DFT results

Task: estimate the DFT-PBE result for trigonal Cd₄Hg₄SeTe₇ (P3m1) (remark: doubtful: it includes the strain energy of another functional's geometry).
Answer: ΔH_mix relative to CdHgTe₂ (P3m1) and CdHgSe₂ (P3m1) 1.696 meV/atom